Calculated properties

Within PBEsol on r2SCAN geometries, one impact of a neutral 25 eV Ar atom on bare monoclinic HfO2(-111) (incident at 75° from the normal, on a line that passes 1.67 Å from Hf 0.9 Å below the top and 1.94 Å from O 0.4 Å below the top, slab at 0 K, at the moment of the greatest force on the projectile) (remark: not checked against measurements; one trajectory, not a mean) is found to have a potential energy (relative to the slab at rest and the projectile far away) of 3.28 eV. One impact of a neutral 25 eV Ar atom on p(2×2)-reconstructed clean Si(100) with buckled dimers (incident at 30° from the normal, on a line that passes 0.69 Å from Si at the top and 1.27 Å from Si 1.4 Å below the top, slab at 0 K, at the moment of the greatest force on the projectile) was studied in r²SCAN (remark: not checked against measurements; one trajectory, not a mean), where its potential energy (relative to the slab at rest and the projectile far away) equals 9.41 eV. Within r²SCAN, one impact of a neutral 15 eV Ar atom on rearranged a-Si₃N₄ + F + NH system (along the normal, straight-in line passing 1.77 Å from H (z = +0.7 Å) and 1.30 Å from N (z = 0), z from the top, slab at 0 K, when the projectile feels its largest force) (remark: not checked against measurements; one trajectory, not a mean; a learned potential made the glass) is found to have a potential energy (relative to the slab at rest and the projectile far away) of 7.89 eV. Within RPBE on r2SCAN geometries, one impact of a neutral 25 eV Ar atom on initially bare TiN(100), after 5.6 exchanges per nm² of N for O (incident along the normal, aimed at a point 0.1 Å from the highest Ti atom, on a line that passes 0.10 Å from Ti 0.2 Å below the top and 1.94 Å from N at the top, slab at 0 K, at the moment of the greatest force on the projectile) (remark: not checked against measurements; one trajectory, not a mean) is found to have a potential energy (relative to the slab at rest and the projectile far away) of 16.06 eV. Within r2SCAN+rVV10 on r2SCAN geometries, one impact of a neutral 25 eV Ar atom on α-cristobalite SiO₂(101) with 4.9 single silanols per nm², after adding 2.5 HF per nm² (incident along the surface normal, aim point 0.1 Å from the topmost Si, trajectory 0.65 Å from F (0.4 Å above the top) and 0.10 Å from Si (1.1 Å below the top), T = 0 K, at peak force on the projectile) (remark: not checked against measurements; one trajectory, not a mean) is found to have a potential energy (relative to the slab at rest and the projectile far away) of 8.08 eV. Within r2SCAN+rVV10 on r2SCAN geometries, one impact of a neutral 25 eV Ne atom on bare Mo(110) (incident along the normal, on a line that passes 0.87 Å from Mo at the top and 0.84 Å from Mo 2.1 Å below the top, slab at 0 K, at the moment of the greatest force on the projectile) (remark: not checked against measurements; one trajectory, not a mean) is found to have a potential energy (relative to the slab at rest and the projectile far away) of 15.74 eV. One impact of a neutral 15 eV Ar atom on GaN(0001), with three Cl for every four top Ga atoms (incident along the normal, on a line that passes 1.42 Å from Cl 1.8 Å above the top and 0.16 Å from Ga 0.1 Å below the top, slab at 0 K, at the moment of the greatest force on the projectile) was studied in RPBE on r2SCAN geometries (remark: not checked against measurements; one trajectory, not a mean), where its potential energy (relative to the slab at rest and the projectile far away) equals 5.33 eV. One impact of a neutral 25 eV Cl atom on free monolayer of h-BN (incident along the normal, on a line that passes 0.71 Å from B at the top and 0.73 Å from N at the top, slab at 0 K, at the moment of the greatest force on the projectile) was studied in PBEsol on r2SCAN geometries (remark: not checked against measurements; one trajectory, not a mean), where its potential energy (relative to the slab at rest and the projectile far away) equals 10.91 eV.